| crystal | system | theory | remark | result |
|---|---|---|---|---|
| H added to a regular Si-Si bond near the interface of SiO2 on unstrained Si0.25Ge0.75(001) | 0.7 Å into the Si0.25Ge0.75 from interface 2 | DFT (r2SCAN) | one site in one model; the passivant doesn't stay bonded at the defect; the defect moves or rebonds away from this site; its rebonding leaves an atom further out short of a bond; not checked against measurements | H trapping energy relative to the H interstitial 8.6 Å into Si0.25Ge0.75 (positive = bound), EF at the gap center of Si0.25Ge0.75 0.47 eV; H binding energy, interstitial reference 8.6 Å into the Si0.25Ge0.75 (positive = bound), n-type limit with EF at the Si0.25Ge0.75 CBM 0.47 eV |
| magnesium adatom on a free-standing trigonal-prismatic (2H) MoSe2 monolayer | - | hybrid DFT (HSE06) | such sites, shapes and spins missed their lab check | net magnetic moment from spin at q = +2 0.0 Bohr magnetons; nearest-neighbour Mg–Se distance in charge state +2 2.51 Å; Δz of Mg above the outermost atomic plane (q = +2) 1.56 Å; Bader charge of the Mg atom in charge state +2 1.62 e; net magnetic moment from spin at q = +1 1 Bohr magnetons; nearest-neighbour Mg–Se distance in charge state +1 2.73 Å |
| gaseous Si(SH)3 | name: tris(sulfanyl)silicon | binary-encounter-Bethe (BEB) theory on G0W0 levels//ωB97X-D3(BJ) | not checked against measurements | 70 eV total electron ionisation (EI) cross-section 16.3 Å²; 100 eV total electron ionisation (EI) cross-section 15.0 Å²; 200 eV total electron ionisation (EI) cross-section 11.1 Å²; 500 eV total electron ionisation (EI) cross-section 6.10 Å²; 1000 eV total electron ionisation (EI) cross-section 3.60 Å² |
| AlN(0001), with OH on three in four of the top Al atoms and H2O on the rest | recoil ejection of N from the surface, kick along the outward normal to the N atom, which has 4 N-Al bonds to the surface and lies 2.87 Å below the highest atom, 1.00 nm² cell at 0 K, one trajectory after a recoil of 16.32 eV | r2SCAN molecular dynamics | - | peak restoring force on N 10.55 eV/Å; N height change z − z0 at the peak restoring force 1.51 Å; ejection angle from the surface normal as the N clears the surface 18 deg; kinetic energy of the outgoing nitrogen atom transverse to the surface normal as it comes free 0.15 eV; slab kinetic energy as the N atom clears the surface 1.57 eV; largest displacement of any substrate atom when the nitrogen atom breaks free of the surface 1.13 Å |
| SiH3* on NbSi2(10-12) (Si-terminated) with 16.3 F per nm² pre-adsorbed | 1.53 nm² cell | r2SCAN+rVV10//rev-vdW-DF2 | the same calculation in rev-vdW-DF2 missed its lab check on clean surfaces; the surface itself rearranges; the layer rearranges into a higher form than its reference, and a lower one may exist; the layer has a lower arrangement that the search missed; may include a further rebuilding of the surface | energy of formation from SiH4(g) and H2(g) 0.43 eV; coverage-induced change in adsorption energy from the clean surface (positive if weaker) 1.40 eV |
| Ir/Ir(111), single adatom at a B-type step with alternating Ir and Sn edge atoms | - | DFT (PBEsol) | the same calculation in r2SCAN+rVV10 missed its lab check on barriers; the adatom is metastable, as it's lower once it enters or rearranges the surface; the added element's arrangement is assumed | interlayer diffusion barrier by the exchange (push-out) mechanism, from the upper step edge 0.401 eV; step-edge (Ehrlich–Schwoebel) barrier for interlayer exchange, descent saddle minus terrace saddle -0.002 eV |
| bare W(110) | ordered monolayer of the thiol C11H25NS (R-SH → RS* + ½ H2, R = 11-aminoundecyl), 3.54 molecules per nm², 1 per cell | r2SCAN+rVV10 on rev-vdW-DF2 geometries | not checked against measurements | SAM formation energy per molecule vs the unfunctionalized surface and gas-phase precursor (negative if exothermic) -3.55 eV; work function Φ of the uncoated substrate 5.02 eV |
| Cu(CF3C(O)CC(CF3)O)(hfac) adsorbed on Al/Cu-terminated θ-CuAl2(101) | hfac: hexafluoroacetylacetonate | rev-vdW-DF2 | the surface itself rearranges | longest Cu-O bond length in the adsorbate 2.19 Å; longest C-F bond length in the adsorbate 1.37 Å |